rMS-RPBEl run on HfO8SiTi2(100) surface (space group Cmm2), 9.6 Å thick film finished: E_vac − E_CBM = 5.57 eV
r²SCAN+rVV10 run on F6NiPb(10-10) surface (space group R-3), 6.0 Å thick film finished: E_vac − E_CBM = 6.85 eV
DFT (LDA) run on Cu3Pd (space group P6_3/mmc), neutral nitrogen interstitial, 24 atoms per supercell finished: density of states N(E) averaged over approximately E_F ± 0.4 eV = 0.340 states/eV per atom
DFT-r2SCAN run on Pd2Cu (space group I4/mmm) finished: density of states N(E) averaged over approximately E_F ± 0.2 eV = 1.119 states/eV per atom, average electron speed at the Fermi level = 3.259 10⁵ m/s
HSEsol run on Mg2In7 (space group P-31m), (10-10) surface, 10.3 Å film finished: density of states N(E) averaged over approximately E_F ± 0.2 eV = 0.390 states/eV per atom
DFT-HSE06 run on CrF6LiSr (space group P312), neutral strontium self-interstitial, 27 atoms per supercell (remark: doubtful) finished: theoretical largest energy gap near the Fermi level = 3.111 eV
DFT-r2SCAN run on PdBiTe (space group P213) finished: density of states N(E) averaged over approximately E_F ± 0.4 eV = 0.419 states/eV per atom
PBEsol+DMFT run on Ni3GaTe2 (space group P63/mmc), sheet, 4 layers finished: maximum dynamically screened moment of a d shell in the paramagnetic state = 0.088 μ_B, largest unscreened (instantaneous) d-shell local moment = 0.999 μ_B, m*/m_band = 1.311
DFT-r2SCAN run on AgAl4Ca2Ga3 (space group P-4m2) finished: lattice constant a = 4.238 Å, cell parameter along the c axis = 11.11 Å
DFT-HSE06 run on Cs2PdTe2 (space group Immm) finished: theoretical bandgap energy = 1.29 eV
DFT-r2SCAN run on Cu5Si(10-10) surface (space group P-62m), 3.8 Å thick film finished: surface energy σ = 1.68 J/m^2
DFT-HSE06 run on TaNb4Si3 (space group C2/c), neutral Ta-on-Nb antisite, 32-atom cell, from the pure elements (remark: doubtful: it includes the strain energy of another functional's geometry) finished: defect formation energy = 0.14 eV
rMS-RPBEl run on AlCa4Zn2(0001) surface (space group R-3m), 8.4 Å thick film finished: work function Φ = 2.41 eV
HSEsol run on ordered W0.5Mo0.5Ru3(10-11) surface (space group P-3m1), 8.3 Å thick film finished: theoretical bandgap energy = 0.00 eV
DFT-PBEsol run on MnAuAg (space group I4mm), (110) surface, 9.4 Å film finished: work function Φ = 4.71 eV
DFT (LDA) run on Br3Y, neutral bromine antisite on the yttrium site in a sheet, 32 atoms per supercell finished: theoretical largest energy gap near the Fermi level = 2.722 eV, theoretical HOMO-LUMO energy gap ΔE_HL = 0.061 eV
optPBE-vdW run on Na2NiCrF7 (space group Imma), neutral Ni-on-Cr antisite, 44-atom cell (remark: not the ground state) finished: net spin magnetic moment per cell = 18 μ_B, maximum atom-resolved spin moment = 2.767 μ_B
r²SCAN+SOC run on Fr2TlRhF6 (space group Fm-3m), (110) surface, 6.5 Å film finished: ionisation energy = 4.90 eV
vdW-DF-cx run on RhSc4Zr(110) surface (space group C2/m), 9.4 Å thick film finished: theoretical bandgap energy = 0.00 eV
DFT-HSE06 run on AgCo5Ti4(110) surface (space group P4/mmm), 4.2 Å thick film finished: theoretical bandgap energy = 0.00 eV
DFT-PBEsol run on Ca3MgAg2 (space group P4/mmm), (101) surface, 10.4 Å film finished: density of states N(E) averaged over approximately E_F ± 0.2 eV = 0.784 states/eV per atom
DFT (LDA) run on AgCrSe4Sn (space group Imma) (remark: doubtful: it includes the strain energy of another functional's geometry) finished: E_form = -0.29 eV/atom
DFT-HSE06 run on Ge3Ir2Ti3(10-10) surface (space group P-62m), 12.2 Å thick film (remark: doubtful: it includes the strain energy of another functional's geometry) finished: surface energy σ = 2.22 J/m^2
WC run on MnMoNbTa(110) surface (space group P4mm), 13.2 Å thick film finished: work function Φ = 4.57 eV